DFT results

Within HSE06@PBE, a two-dimensional (2D) nanosheet of MoS₃TeW (+3.2% biaxial strain in its plane) is found to have a calculated band gap of 1.24 eV. Within HSE06 hybrid DFT, BaCuGe₂Zn in I-4m2 is found to have a calculated band gap of 0.00 eV.